Simulation summary

| formula | symmetry | case | method | theoretical band gap E_g [eV] | lab value |
|---|---|---|---|---|---|
| Al2 Ga1 In1 O6 | R3 | - | PBE+D3(BJ) | 2.86 | - |
| Hf1 O9 Pb3 Ti2 | P4/mmm | - | B3LYP | 3.21 | - |
| Mo1 N3 Nb1 Zr1 | P2₁/m | - | RPBE | 0.00 | - |
| GaSb (gallium antimonide) | I4mm | external pressure of 1.5 GPa | optB88-vdW | 0.00 | GaSb (F-43m) at ambient pressure: band gap = 0.67 eV (298 K) |